Calculated properties

1. an O vacancy with added H near the interface of amorphous HfO2 on amorphous In3GaZn2O8, 0.5 Å into the amorphous In3GaZn2O8 from interface 1: r2SCAN (remark: one site in one model; the passivant doesn't stay bonded at the defect; not checked against measurements) E_b (positive if bound) vs. interstitial H 6.3 Å into amorphous In3GaZn2O8, E_F at the conduction band minimum of amorphous In3GaZn2O8 -0.05 eV